DFT results

Within r2SCAN meta-GGA, AsGa (F-43m) (shear plane (110), shear direction [001], remaining stresses zero) is found to have a change in volume when sheared to 21% strain of 1.5 %, a change in volume when sheared to 24.5% strain of 2.2 %, a change in volume when sheared to 28% strain of 2.9 %, a change in volume when sheared to 31.5% strain of 4.3 %, a change in volume when sheared to 33.2% strain of 5.0 % and a change in volume when sheared to 35% strain of 5.9 %. Ta (Im-3m) (uniaxial deformation normal to the (110) planes, Poisson effect suppressed) was studied in r2SCAN meta-GGA (remark: past the first instability in r2SCAN), where its volumetric strain at a tensile strain of 27% equals 27.0 %, its volumetric strain at a tensile strain of 30% equals 30.0 %, its volumetric strain at a tensile strain of 33% equals 33.0 %, its volumetric strain at a tensile strain of 36% equals 36.0 % and its volumetric strain at a tensile strain of 39% equals 39.0 %. An ordered alloy with tin at a site fraction x = 1/8 on the silicon sublattice of Si (Fd-3m) (Si₇Sn (P-43m), uncharged cell, pure shear stress on (111) along [11-2], other stresses zero) was studied in r2SCAN meta-GGA, where its change in volume when sheared to 1.4% strain equals 0.0 %, its change in volume when sheared to 3.5% strain equals 0.0 %, its change in volume when sheared to 7% strain equals -0.1 %, its change in volume when sheared to 10.5% strain equals -0.3 %, its change in volume when sheared to 14% strain equals -0.6 % and its change in volume when sheared to 17.5% strain equals -1.0 %. Cu (Fm-3m) (under a constant hydrostatic tension of 2 GPa, in tension along [111], other stresses relaxed, stress and strain counted from the hydrostatic state) was studied in r2SCAN meta-GGA (remark: past the first instability in r2SCAN), where its volumetric strain at a tensile strain of 12.5% equals 7.9 %, its volumetric strain at a tensile strain of 15% equals 9.7 %, its volumetric strain at a tensile strain of 15.6% equals 10.1 %, its volumetric strain at a tensile strain of 16.2% equals 10.6 %, its volumetric strain at a tensile strain of 17.5% equals 11.5 % and its volumetric strain at a tensile strain of 20% equals 13.4 %.